Calculated properties

Compound; Symmetry; Case; Functional; Remark; Result; experimental value
(110) half-Heusler NiScSb surface; -; film 8.5 angstroms in thickness; DFT-LDA; doubtful: it includes the strain energy of another functional's geometry; surface energy 1.8 J/m2; -
Mg5S4Se; I4/mmm; (100) surface, 7.4 Å film; HISS; -; calculated smallest direct gap 2.492 eV; -
Mn2VSe3; Pm; -; rVV10; -; largest spin moment on one atom 3.255 μB; -
Pd4As; P-421c; (001) surface, 11.3 Å film; GGA-PBEsol; -; work function 4.8 eV; -
(100) ZrAsS surface; Immm; film 8.9 angstroms in thickness; r2SCAN+SOC; doubtful: it includes the strain energy of another functional's geometry; surface energy 1.2 J/m2; -
Ti2AlC; R3m; (11-20) surface, 9.1 Å film; r²SCAN; -; calculated band gap 0.0 eV; bulk Ti2AlC (MAX phase): band gap 0 eV (metallic, no gap)
RhMnTiHf; P4mm; -; vdW-DF2; -; "density of states within about 0.2 eV of the Fermi level 0.278 states/eV per atom; mean Fermi velocity 3.928 10⁵ m/s"; -
(010) NiCa2 surface; Pnma; film 3.9 angstroms in thickness; HSE12s; -; density of states within about 0.2 eV of the Fermi level 0.585 states/eV per atom; -
Ta8Ru; I4/mmm; (110) surface, 13.8 Å film; MS-B86bl; -; density of states within about 0.2 eV of the Fermi level 1.022 states/eV per atom; -
(10-10) Cu4Ag5 surface; P31m; film 16.5 angstroms in thickness; DFT-LDA; doubtful: it includes the strain energy of another functional's geometry; surface energy 1.4 J/m2; -
RhIr2RuLa6; R3; Zr_La (site 2 of 2), substituted fraction x = 1/18; HSE; -; substitution energy 0.5 eV; -
Ag2RuFeO8; I-4; -; HSE; -; largest spin moment on one atom 1.627 μB; -